Computed values

CrCaF6 (R-3) by MS-B86bl -> magnetic moment 0.25 Bohr magnetons per atom
NiRh2Co (I-4m2) by rMS-RPBEl -> magnetic moment 0.85 Bohr magnetons per atom
CrAu2O2 (P-3m1), biaxially strained by -1% in the (0001) plane by LDA (remark: doubtful: the k-mesh, or the interpolation on it, may be too coarse) -> magnetic moment 0.54 Bohr magnetons per atom
NdCsS2 (P63/mmc), biaxially strained by -1.5% in the (0001) plane by PBEsol+U -> magnetic moment 0.75 Bohr magnetons per atom
ordered VSe1.5Te0.5 (P-6m2), lattice fixed to that of Mo2Se3Te by r2SCAN+D3(BJ) -> magnetic moment 0.34 Bohr magnetons per atom
Co6SiGe2 (P-62m) by r²SCAN -> magnetic moment 0.78 Bohr magnetons per atom
AlZnFe (Fmm2) by LDA -> magnetic moment 0.13 Bohr magnetons per atom
VScO3 (R3c) by PBEsol -> magnetic moment 0.40 Bohr magnetons per atom